Zn₃RhCa₂ [No. 166], neutral vacant Ca site, 24-atom supercell
functional: LDA
density of states N(E) averaged over approximately EF ± 0.4 eV: 0.492 states/eV per atom

GaBP₂ [No. 156], neutral vacant Ga site (site 2 of 2), 32-atom cell, chemical potentials of the pure elements
functional: MACE-MPA-0 (machine-learned potential)
defect formation enthalpy ΔHf: 0.99 eV

(010) Cu₇Co surface [No. 11], 3.7 Å thick film
functional: PBEsol
mean NN distance: 2.394 Å
film thickness (nucleus to nucleus): 2.407 Å
minimum atomic pair distance r_min: 2.117 Å

IrCs₃F₆ [No. 12], neutral vacant Cs site (9-fold site), 30-atom supercell
functional: r²SCAN+D3(BJ)-ATM
total magnetic moment per cell: 1 Bohr magnetons

MoSi2-type AlCr₂, Mo substitutional on Cr, 25% Mo doping
functional: PBEsol
density of states N(E) averaged over approximately EF ± 0.4 eV: 0.773 states/eV per atom

Co2Ag [P-3m1]
functional: PBEsol
aggregate shear-wave velocity VS: 2.412 km s⁻¹
elastic Debye temperature θD: 347.0 K

AlZnCuPd [No. 216]
functional: r2SCAN
length of lattice vector a: 5.991 Å
density: 8.101 g/cc
mean NN distance: 2.594 Å
minimum atomic pair distance r_min: 2.594 Å

Ca4Au5Si3 [Cm], neutral Ca vacancy (next to 7 Au, 4 Ca and 5 Si), 36-atom cell, from the pure elements
functional: r²SCAN+SOC
remark: doubtful: it includes the strain energy of another functional's geometry
defect formation enthalpy ΔHf: 2.98 eV

MoNbSeTe₃ [No. 156], Ta substitutional on Nb, 1 in every 4 substituted
functional: r2SCAN
density of states N(E) averaged over approximately EF ± 0.4 eV: 0.331 states/eV per atom
degree of spin polarisation around EF: -17.24 %
total magnetic moment per cell: 3.302 Bohr magnetons
largest local magnetic moment (spin contribution): 0.596 Bohr magnetons

Mo₄NbTaP₆ [No. 187], Sb substitutional on P (next to 3 Mo and 3 Ta), 1 in every 18 substituted
functional: rev-vdW-DF2
density of states N(E) averaged over approximately EF ± 0.4 eV: 0.457 states/eV per atom

Zr₃HfSiC₂ [No. 63]
functional: LDA
calculated E_gap: 0.00 eV

(112̄0) TiCdInCl₆ surface [No. 149], 13.2 Å thick film
functional: r2SCAN
magnetic moment per atom: 0.11 μ_B/atom